Simulation summary

Calculations on As2 H1 Li1 O8 Ti1 in Pc, #7 with r2SCAN+U yield a calculated density of 3.66 g cm⁻³ and a formation energy with respect to competing phases of 20 meV atom⁻¹.

With DFT (r2SCAN), we obtain for ordered ZnGe0.5Si0.5As2 in I-4, #82 a calculated density of 5.01 g cm⁻³, a formation energy with respect to competing phases of 0 meV atom⁻¹ and a cohesive energy of 3.13 eV atom⁻¹.

In the lab, HgIn2Te4 (I-4) shows a density of 6.3 g/cm³ (defect chalcopyrite, structure assignment marked uncertain). Calculations on defect chalcopyrite HgIn2Te4 with DFT (r2SCAN) yield a calculated density of 6.15 g cm⁻³, a formation energy with respect to competing phases of -16 meV atom⁻¹ and a cohesive energy of 2.46 eV atom⁻¹.

With DFT (r2SCAN), we obtain for Pt2 Sn1 Zr1 in Fm-3m, #225 a calculated density of 13.63 g cm⁻³, a formation energy with respect to competing phases of 239 meV atom⁻¹, a cohesive energy of 5.89 eV atom⁻¹ and an electronic density of states at the Fermi level N(EF) of 0.48 per eV per atom.

Experiment gives TiNiSn (F-43m) a density of 7.14 g/cm³ (AgAsMg type, powder, X-ray density). Calculations on half-Heusler TiNiSn in F-43m with r2SCAN+rVV10 yield a calculated density of 7.33 g cm⁻³, a formation energy with respect to competing phases of -139 meV atom⁻¹ and a cohesive energy of 5.00 eV atom⁻¹.

Calculations on KMgAs in P4/nmm with DFT (r2SCAN) yield a calculated density of 2.86 g cm⁻³, a formation energy with respect to competing phases of -123 meV atom⁻¹ and a cohesive energy of 2.66 eV atom⁻¹.

Calculations on Sr2HfS4 in Pbam with DFT (r2SCAN) yield a calculated density of 4.58 g cm⁻³, a formation energy with respect to competing phases of 23 meV atom⁻¹ and a cohesive energy of 5.29 eV atom⁻¹.

Calculations on Al10 Cd1 O16 in R3m, #160 with DFT (r2SCAN) yield a calculated density of 4.11 g cm⁻³, a formation energy with respect to competing phases of 49 meV atom⁻¹ and a cohesive energy of 6.16 eV atom⁻¹.

With DFT (r2SCAN), we obtain for Ca1 Cd4 O5 in I4/m, #87 a calculated density of 7.20 g cm⁻³, a formation energy with respect to competing phases of -1 meV atom⁻¹ and a cohesive energy of 3.72 eV atom⁻¹.

Calculations on Al1 C2 Hf4 in Cmcm, #63 with r2SCAN+rVV10 yield a calculated density of 11.46 g cm⁻³, a formation energy with respect to competing phases of 70 meV atom⁻¹, a cohesive energy of 7.35 eV atom⁻¹ and an electronic density of states at the Fermi level N(EF) of 0.39 per eV per atom.

With DFT (r2SCAN), we obtain for Ag6 S8 Sn1 W1 in F-43m, #216 a calculated density of 4.93 g cm⁻³, a formation energy with respect to competing phases of 41 meV atom⁻¹ and a cohesive energy of 3.56 eV atom⁻¹.

Calculations on LaHfSbO6 in P312 with DFT (r2SCAN) yield a calculated density of 6.84 g cm⁻³, a formation energy with respect to competing phases of 38 meV atom⁻¹ and a cohesive energy of 6.27 eV atom⁻¹.